Computed values

At the r2SCAN meta-GGA level, a Ga atom (bonded to 5 O at 1.86 to 2.00 Å) in amorphous In-Ga-Zn-O (In:Ga:Zn = 1:4:1) (defect-free, quenched sample 3) (remark: such values missed their lab check; a learned potential made the glass) shows a ⁷¹Ga quadrupolar coupling constant C_Q of 10.8 MHz and an asymmetry parameter of the nuclear quadrupole interaction of 0.49.

According to GGA-PBEsol, the step edge parallel to [010] between (100) terraces of cubic Pt (Fm-3m, cubic) (unreconstructed, one layer high, from the vicinal (401) surface with terraces 7.8 Å wide, for the Pt atom with 11 neighbours within 3.32 Å) has an outward displacement from the bulk position normal to the vicinal surface of 0.09 Å, a mean signed deviation of bond lengths from their bulk values of -0.1 % and an ε_d − E_F (occupied states only) of -3.17 eV.

According to LAK on r²SCAN geometries, bulk InAs (F-43m) in which 1.56% of the indium sites are occupied by scandium (impurity density 2.8×10²⁰ cm⁻³) (periodic array of neutral dopants, at the undoped r2SCAN+rVV10 lattice, no spin-orbit coupling) (remark: not checked against measurements) has a centroid of the lowest Sc d-derived conduction-band level above the VBM of 2.02 eV, a low-energy edge of the lowest scandium d level in the conduction band above the valence-band edge of 1.94 eV, a top of the lowest Sc d-state band in the conduction band, VBM-referenced of 2.11 eV, a filling of the lowest Sc d level in the conduction band of 0.0 % and a Sc weight of the lowest Sc d level in the conduction band of 58 %.

At the HSE06-D3(BJ) on r²SCAN+rVV10 geometries level, monolayer WS2 on a polar monolayer of α-In2Se3 (√7×√7 on 2×2 cells, rotated by 19°, the polar layer strained to fit, as the polar layer's dipole switches from away from WS2 to toward it) (remark: not checked against measurements) shows an energy change per unit area of 1.38 meV/Å² and an electrostatic potential step change, top minus bottom vacuum of 2.493 V.

At the r²SCAN on HSE06 geometries level, Tc on C's site in C (Fd-3m) (charge +1, spin 1, about Td symmetry, nucleus: C with 4 C at 1.53 to 1.55 Å, 4.39 Å from the atom with the most spin, mean of 12 alike) shows a spin density integrated over the atom's Voronoi cell of 0.000 electrons.

According to RPBE-D3//r²SCAN+rVV10, pyridine adsorbed on InP(100)-(2×2), ending in P dimers with one H each (coverage 0.72 per nm², intact) (remark: not checked against measurements) has an adsorption energy, defined as E(adsorbate/surface) − E(surface) − E(free adsorbate) of -0.56 eV.

At the r²SCAN+rVV10 level, polar Pca2₁ HfO2 with cation-site fractions of 3.12% Si and 3.12% Sn (stress-free, one quasi-random Hf30SiSnO64 cell, uniform polarization reversal with the polar and spacer layers swapping roles) (remark: not checked against measurements) shows a ΔE between final and initial polarization states, E_final − E_initial, with dopants kept on their original sites of 1.5 meV per formula unit and a P_s = ΔP/2 along the c axis of 47.6 μC/cm².

At the HSE06 ΔSCF on r²SCAN+rVV10 geometries level, an O atom (bonded to C, and to Si of the surface) of intact adsorbed acetic acid on bare 4H-SiC(11-20) (coverage 0.93 per nm²) (remark: not checked against measurements; at best metastable, as a reacted form is lower) shows an O 1s XPS chemical shift referenced to the O atom bonded to C in the free AcOH molecule of -1.46 eV.

At the PBE0-D3(BJ)//ωB97X-D3(BJ) level, the gas-phase abstraction Ru(cod)(CO)3 + OH → Ru(cyclo[CH2CH2CHCHCH2CHCHCH])(CO)3 + H2O (cod: 1,5-cyclooctadiene) (remark: the same calculation in ωB97M-V missed its lab check on activation energies) shows an activation enthalpy at 298 K relative to the separated reactants on the doublet surface of -28.4 kJ/mol.

According to HSE06 on r²SCAN geometries, a Zn atom (neighbours O at 1.95, 1.95 and 2.04 Å; H at 1.58 Å; nearest metal Ga at 2.71 Å; 1.58 Å from the defect) at an O vacancy holding one H (charge 0; as H on metal; the missing O was bonded to 1 Ga and 3 Zn; nearest metals Zn at 1.8 Å, Ga at 1.9 Å, Zn at 1.9 Å, Zn at 2.0 Å and Zn at 3.7 Å) in amorphous Ga-Zn mixed oxide with a molar Ga-to-Zn ratio of 1:1 (remark: a learned potential made the glass; it may ionize in a larger cell; this form is never the stable one in HSE06) has a spin-up minus spin-down s-electron count in the atomic PAW sphere of 0.011 electrons, a p spin population ρ_p inside the atom's PAW sphere of 0.012 electrons and an on-site d spin population (PAW sphere) of 0.004 electrons.

According to ωB97X-D3(BJ), gaseous Ta(SiH3)(CO)4 has a net dipole moment of 3.43 D.

According to HSE06 + transition-state theory with a kT/h prefactor, a near-interface Hf-O bond (regular, non-defective) in the HfO2/GaN(0001) stack (1.4 Å into the amorphous HfO2 from interface 1, the Ga face, (0001), of GaN against HfO2, total charge 0, reaction: among the atoms of Hf-O + H2, a step that breaks H-H and forms O-H, Hf-H and Hf-H) (remark: one path at one site in one model; a more direct path may be much lower; not checked against measurements) has a log10 of the ZPE-corrected forward rate constant in s⁻¹ at 125 °C of 2.2, a log10 of the ZPE-corrected forward rate constant in s⁻¹ at 400 °C of 6.8, a log10 of the ZPE-corrected reverse rate constant in s⁻¹ at 125 °C of 0.9 and a log10 of the ZPE-corrected reverse rate constant in s⁻¹ at 400 °C of 6.1.

According to binary-encounter-Bethe (BEB) theory on G0W0 levels//ωB97X-D3(BJ), gaseous AlCl2(SH) (name: dichloro(sulfanyl)aluminium) (remark: this method missed its lab check) has a maximum total electron-impact ionization cross section of 13.3 Å².

According to HSE06 hybrid DFT, Rh at the Ti position in rutile (TiO2) (charge +2, spin 3/2, about C2 symmetry, nucleus: O with 3 Ti at 1.94 to 1.99 Å, 3.44 Å from the atom with the most spin, mean of 2 alike) (remark: the ground state is unsure; the sign means little, as η is near 1) has an eQV_zz/h at the ¹⁷O nucleus of -1.41 MHz and a nuclear quadrupole coupling asymmetry η of 0.99.

According to DD-r²SCAN, a complex of Ta at the Hf position and Y at the Hf position in o-HfO2 (Pca21, orthorhombic) (in its lowest form at each charge) (remark: not checked against measurements) has a relaxation volume in charge state 0 of 3.6 Å^3, a biaxial strain coefficient of the formation energy, (001) plane, tensile strain positive, charge state q = 0 of -71 meV/% and a ∂E_form/∂ε for [100] uniaxial loading with free lateral relaxation, tensile strain positive, charge 0 of -24 meV/%.

At the GGA-PBEsol level, adsorbed atomic N on the (111) surface of Co (Fm-3m) (unreconstructed, with the B step (close-packed, with a triangular microfacet), on the vicinal (332) surface with terraces 11.3 Å wide, one N per 7.3 Å of step, with N at the step, in an fcc hollow, bonded to 2 Co of the step's edge and 1 Co of the terrace) shows a N site moment, m(N) of 0.1 μ_B.